When the recoil ejection of SiCl from the surface of Cl-substituted H:Si(100)-(2×1) (5.1 Cl/nm² replacing H, originally one H per dimer atom) (kick along the outward normal to the group SiCl as a whole, which has 3 Si-Si bonds to the surface and whose Si lies 1.93 Å below the highest atom, 1.18 nm² cell at 0 K, one trajectory after a recoil of 9.554 eV) is calculated with r2SCAN molecular dynamics, the greatest force pulling the SiCl back is 4.81 eV/Å, the rise of the SiCl at the greatest force is 1.17 Å, the angle of its flight from the normal (as the SiCl comes clear) is 41 degrees, the kinetic energy of its lateral motion (as the SiCl comes clear) is 0.29 eV, the kinetic energy of its rotation and vibration (as the SiCl comes clear) is 0.69 eV and the kinetic energy of the slab (as the SiCl comes clear) is 1.18 eV.